LDA gives AsCdPSn (I212121) a volume per atom of 25.7 Å3/atom.
MACE-MPA-0 (machine-learned potential) gives HfRu2Sb2Zr (P-4m2) (under uniaxial strain of +2.4% in the [110] direction, other dimensions fixed) a lowest ω_opt(Γ) (< 0 if imaginary) of 91.40 cm⁻¹.
MEAM (force field) predicts that MnFe2 (Cmcm) (-2.4% biaxial strain in the (100) plane) has a lowest ω_opt(Γ) (< 0 if imaginary) of 93.96 cm⁻¹.
r²SCAN+D3(BJ) gives Ag3Ga3S3SeTe2 (P31m) (at the lattice parameters of In3Ga3S3Te2Se) a density of states within about 0.4 eV of the Fermi energy of 0.463 states/eV per atom.
AM05 predicts that Al3CNi8 (P422) has a density of states within about 0.4 eV of the Fermi energy of 0.701 states/eV per atom.
r2SCAN gives CsOsF6 (R-3) (remark: doubtful: two programs disagree under PBEsol) a volume per atom of 17.8 Å3/atom.
mBEEF predicts that GeSb2Te4 (R3m) (under uniaxial strain of +3% in the [11-20] direction, other dimensions fixed) has a calculated smallest direct gap of 0.285 eV.
r2SCAN predicts that CoO2Pd delafossite (ε_biax = -0.8% in the (10-10) plane) has a volume per atom of 10.1 Å3/atom.
PBEsol predicts that Ag3Mg (P63/mmc) (at the lattice parameters of PdAg3) has a calculated VBM–CBM gap of 0.00 eV.
B1WC predicts that As4GeHg2Si (I-4) ([001] axis strained uniaxially by +1%) has a volume per atom of 24.2 Å3/atom.
r2SCAN gives F6HgKLi (P312) a calculated VBM–CBM gap of 0.00 eV.
r2SCAN gives Ge2Sn3 (R3m) (ε_biax = +4.5% in the (0001) plane) a lattice strain perpendicular to the (0001) planes of -1.942 %.
PBEsol gives As2BrClSr4 (P2/m) a volume per atom of 31.1 Å3/atom.
HSE06 gives As2BeMgP2Sn2 (P1) (biaxially strained by +3% in the (001) plane, cell otherwise fixed) a calculated smallest direct gap of 1.317 eV, an E(ε) − E(0) of 17.88 meV per atom and an average in-plane stress (tensile positive) of 3.832 GPa.
HSE06 gives Ag2AuPt (R3m) a volume per atom of 16.7 Å3/atom.
PBEsol predicts that AgBr6Sr (P-1) has a density of states within about 0.4 eV of the Fermi energy of 0.326 states/eV per atom, a GH of 5.31 GPa, a Young's modulus E in the Hill approximation of 13.78 GPa, a νH of 0.297, an aggregate compressional wave velocity VP of 2.124 km s⁻¹ and a transverse acoustic velocity vT in polycrystalline form of 1.141 km s⁻¹.
SCAN predicts that MnFeB2 (Amm2) (remark: doubtful: it includes the strain energy of another functional's geometry) has a formation energy per atom of -0.42 eV/atom.
PBEsol+DMFT gives TiPtS2Se2 (P3m1) (-3% uniaxial strain along [1-100]) a max. long-lived d moment (PM state) of 0.066 Bohr magnetons, an instantaneous d-shell moment (maximum over sites) of 1.458 Bohr magnetons and a quasiparticle mass enhancement of 1.086.
PBEsol predicts that CdHgZn4S6 (P3m1) (remark: without LO-TO splitting) has a top zone-centre optical mode of 335 cm⁻¹.
PET-OMat-S (machine-learned potential) predicts that SrMnCuP2 (I-4m2) (remark: not the ground state) has a B0 of 61 GPa.
PBEsol gives CoLu6O12 (R-3) a B0 of 168 GPa.
PBEsol gives CoInSc2 (P4/mmm) a B0 of 83 GPa.
HSE06 predicts that N6Ta5V (P-6) has a calculated VBM–CBM gap of 0.00 eV.
BLYP gives F2NiO2Sr2 (I4/mmm) (remark: doubtful: it includes the strain energy of another functional's geometry) a formation energy per atom of -2.81 eV/atom.
PBEsol gives Na2YBiTe4 (P2/m) (+2% biaxial strain in the (100) plane) a lowest ω_opt(Γ) (< 0 if imaginary) of 34.87 cm⁻¹, a direction-averaged optical dielectric constant of 9.958 and a mean long-wavelength refractive index of 3.156.
HSE06 gives GeSn3Y4 (Cm) a volume per atom of 26.2 Å3/atom.
r2SCAN predicts that tetragonal O3PbTi (P4mm) (sheared by +1.5% between the [110] and [001] axes) has a lowest ω_opt(Γ) (< 0 if imaginary) of 98.99 cm⁻¹.
PBEsol gives AlAs6In6Sb (R3m) a volume per atom of 28.3 Å3/atom.
HSE06 predicts that Ba2CoGa (R3m) (+1% uniaxial strain along [11-20]) (remark: without LO-TO splitting) has a top zone-centre optical mode of 168 cm⁻¹.
PET-OMAD-S (machine-learned potential) predicts that AgAl2RuTi2 (P-6m2) has a c44 of 10.38 GPa, a νH of 0.412, an aggregate compressional wave velocity VP of 5.176 km s⁻¹, a transverse acoustic velocity vT in polycrystalline form of 2.003 km s⁻¹ and a Debye characteristic temperature from elastic data of 272.8 K.
LDA+U gives LaNi2Si2 (I4/mmm) a density of states within about 0.4 eV of the Fermi energy of 0.791 states/eV per atom.
HSE06 predicts that Cl2Fe2OS2Sr2 (I4/mmm) ([001] axis strained uniaxially by +2%) has a volume per atom of 19.9 Å3/atom.